Computed values

Within HISS, an atomically thin sheet of NbCr₂Se₆ [C2/m] (2L) is found to have a calculated band gap E_g of 0.00 eV.
KGeF2Cl [P21/m] was studied in HISS, where its calculated band gap E_g equals 5.14 eV.
Nb₅Mo [C2/m] was studied in HSEsol, where its calculated band gap E_g equals 0.00 eV.
Within HSE06, Ge4P7N [R3] is found to have a calculated band gap E_g of 0.00 eV.
Within HSE06, a sheet of CdSn2S3 [Imm2] (2 layers) is found to have a calculated band gap E_g of 1.10 eV.
The (11-20) surface of FePt2Au [R-3m] (5.5 Å film) was studied in PBEsol, where its calculated band gap E_g equals 0.00 eV.
SrLa₂Ag [P4mm] was studied in PBEsol, where its calculated band gap E_g equals 0.00 eV.
Within r2SCAN, the (100) surface of RbTl2F7 [Cmmm] (10.3 Å film) is found to have a calculated band gap E_g of 2.72 eV.
Sr₄MgLa [Amm2] was studied in HSE06, where its calculated band gap E_g equals 0.00 eV.
Within PBEsol, Zn₃SSe₂ (100) [I4̄m2] (thickness t = 3.9 Å) is found to have a calculated band gap E_g of 2.47 eV.
Within HSE06, Sc₂Mn₃Cd₄ [Fmmm] is found to have a calculated band gap E_g of 0.00 eV.
CBiO₃ [R3̄m] was studied in HISS, where its calculated band gap E_g equals 2.93 eV.